Simulation summary

Formula  Case  Functional  Remark  Result
a Si dangling bond (backed by three C) near the interface of nitrided SiO2 on the polar faces of 4H-SiC  0.7 Å into the 4H-SiC from interface 1, the Si face, (0001), of 4H-SiC against nitrided SiO2, total charge 0, reaction: Si-H → bare Si + H in a nearby bond  r2SCAN + transition-state theory with a kT/h prefactor  one path at one site in one model; the bonds that change differ from those named; the same calculation in HSE06 missed its lab check  log10(kf/s⁻¹) with zero-point energy correction at 125 °C -42.5; log10(kf/s⁻¹) with zero-point energy correction at 400 °C -19.6; base-10 logarithm of the reverse rate constant (s⁻¹) including zero-point energy at 125 °C 8.7; base-10 logarithm of the reverse rate constant (s⁻¹) including zero-point energy at 400 °C 10.6
a Si dangling bond (backed by two Si and one O) near the interface of SiO2 on Si(001) (model 3)  0.7 Å into the Si from interface 2, total charge 0, reaction: Si• + H2 → Si-H + H  r2SCAN+rVV10 + transition-state theory with a kT/h prefactor  one path at one site in one model; the released atom ends up bonded, not free; the same calculation in HSE06 missed its lab check  log10(kf/s⁻¹) with zero-point energy correction at 125 °C 9.1; log10(kf/s⁻¹) with zero-point energy correction at 400 °C 10.9; base-10 logarithm of the reverse rate constant (s⁻¹) including zero-point energy at 125 °C 8.6; base-10 logarithm of the reverse rate constant (s⁻¹) including zero-point energy at 400 °C 10.6
•Si≡O3 defect near the interface of SiO2 on Si-strained Si0.75Ge0.25(001)  3.6 Å into the amorphous SiO2 from interface 2, total charge 0, reaction: Si• + H2 → Si-H + H  RPBE + transition-state theory with a kT/h prefactor  one path at one site in one model; the same calculation in HSE06 missed its lab check  log10(kf/s⁻¹) with zero-point energy correction at 125 °C 7.0; log10(kf/s⁻¹) with zero-point energy correction at 400 °C 9.7